| Formula | Symmetry | Method | Remark | Total magnetic moment per atom [μB/atom] |
|---|---|---|---|---|
| Pt2PdSi | Pnma, no. 62 | r2SCAN meta-GGA | - | 0.00 |
| YScZn | P4/nmm, no. 129 | r2SCAN meta-GGA | - | 0.15 |
| Ti6Nb17MoO36 | P1 | r2SCAN+U | the magnetic order is undecided | 0.02 |
| La2NiO4 | P42/ncm, no. 138 | r2SCAN meta-GGA | - | 0.00 |